With PBEsol ΔSCF on r2SCAN+rVV10 geometries, we obtain for a surface Mo atom (bonded to H and 10 Mo, and to C of the adsorbate; level with the adsorbate-free surface's top heavy atom; one of 2 alike) beside the adsorbed product of the step NMe2* → MeN=CH2* + H* (earlier: NMe2 is adsorbed alone) on bare Mo(110) (coverage 0.89 per nm²) (remark: its lab check passed, but had no case like this; the product may have lower forms) a Mo 3d5/2 BE (vs. EF, one-point calibration to experiment) of 227.72 eV and a Mo 3d5/2 CLS relative to the substrate component of -0.18 eV.
With r²SCAN, we obtain for an O atom (bonded to 1 In, 2 Ga and 1 Zn; 3.63 Å from the defect) at interstitial H (charge -1; as a hydroxyl; nearest metals Ga at 2.5 Å, Ga at 2.7 Å, In at 2.8 Å, Ga at 3.2 Å and Zn at 3.2 Å) in amorphous InGaZnO4 (remark: not checked against measurements; a learned potential made the glass; it may ionize in a larger cell; metals trap two of the electrons, and in HSE06 such forms are almost never as stable as charge +1; includes a lasting rearrangement of the glass; without the cell's charged background, about 0.2 eV higher per unit of positive charge; with the core hole its sign may differ) an initial-state O 1s core-level binding energy shift relative to the O average in the defect-free film of 0.59 eV and an initial-state O 1s core-level binding energy shift relative to the same atom in the defect-free structure of -0.17 eV.
With binary-encounter-Bethe (BEB) theory on Hartree-Fock orbitals with an ωB97M-V threshold, we obtain for gaseous Y(MeCp)2 (name: bis(methylcyclopentadienyl)yttrium) (remark: not checked against measurements; Hartree-Fock's electronic state may differ from DFT's) a Maxwellian-averaged ionization rate coefficient at an electron temperature of 2 eV of 6.5e-15 m³/s, a Maxwellian-averaged ionization rate coefficient at an electron temperature of 3 eV of 2.2e-14 m³/s, a Maxwellian-averaged ionization rate coefficient at an electron temperature of 5 eV of 7.7e-14 m³/s and a Maxwellian-averaged ionization rate coefficient at an electron temperature of 10 eV of 2.7e-13 m³/s.
With transition-state theory on optB88-vdW//r2SCAN+rVV10, we obtain for the reaction Ru(EtCp)2 → C14H17Ru* + H* (by C-H scission; Ru(EtCp)2 = bis(ethylcyclopentadienyl)ruthenium) at a full inhibitor layer of (dimethylamino)trimethylsilane (bound by SiMe3(NMe2) → SiC5H14N* + ½ H2; 2.0 per nm²) on clean W(110) (1.48 nm² supercell, gas pressure 10 Pa) (remark: not checked against measurements; the inhibitors move aside, over an unknown barrier; with estimated vibrations) an Arrhenius activation energy referenced to the adsorbed state at 250 °C of 1.36 eV, a log10(k/s⁻¹) from the adsorbed state at 250 °C of -0.5, a log10 of the reverse rate constant in s⁻¹ at 250 °C of -1.1 and a log10 of the reaction probability per surface collision at 250 °C of -11.5.
With ωB97X-D3(BJ), we obtain for gaseous HfH3(SH)⁻ (doublet, anion of: trihydrido(sulfanyl)hafnium) a charge on the Hf atom from Hirshfeld population analysis (HPA) of 0.14 e, a q_Hirshfeld of each terminal H on the central Hf of -0.26 e, a hydrosulphide ligand charge (Hirshfeld) of -0.36 e, a Hirshfeld spin density on Hf of 0.85, a Hirshfeld atomic spin population of each lone hydrogen atom on the central hafnium of 0.02 and a Hirshfeld spin population on the sulfanyl ligand of 0.08.
Calculations on dicobalt hexacarbonyl tert-butylacetylene adsorbed on bare α-quartz SiO2(0001), closed by siloxane bridges (molecularly adsorbed at 0.70 per nm²) with RPBE-D3//r2SCAN+rVV10 (remark: not checked against measurements) yield an E_ads (negative for stable adsorption) of -0.75 eV.
With rev-vdW-DF2, we obtain for I in place of one Si atom in the top plane of the Si-terminated MnP-type RhSi(011) surface (lattice parameters b < a < c, I moves off the lattice site on relaxation) (remark: this method missed its lab check on pure metals; reference state: a whole plane shifted sideways, so it may depend on the slab's size) a segregation energy E_seg with respect to the same type of site at a depth of 4.2 Å (negative if this site is favoured) of -3.22 eV.
Calculations on gaseous FeCpH(CO)⁺ (quartet, rearranged, cation of: carbonyl(cyclopentadienyl)hydridoiron) with ωB97X-D3(BJ) yield a charge on the Fe atom from Hirshfeld population analysis (HPA) of 0.35 e and a Hirshfeld spin density on Fe of 2.94.